Simulation summary

Within a mean-field microkinetic model on rev-vdW-DF2 (worse than guessing on published processes), thermal ALD of ScSi on Sc/Si-terminated ScSi(010) (axes c < a < b) from Sc(Me-amd)Cp2, then SiCl4, then H2 (doses: 10 Pa for 2 s then 100 Pa for 10 s then 100 Pa for 10 s, with 5 s purges, Me-amd: N,N'-dimethylacetamidinate) (remark: this model missed its lab check; the model has no silicide that is richer in Si; the precursor already loosens a ligand as it lands; the model has no sink for the precursor's carbon, so any that stays limits growth; some by-products' volatility is assumed; saturation is unsure, as dense layers rebuild the surface; no growth of ScSi, with solid C favoured; that may be false, as this functional puts deposition too far uphill) is found to have a net Sc loading per cycle at T = 200 °C of 0.00 atoms/nm².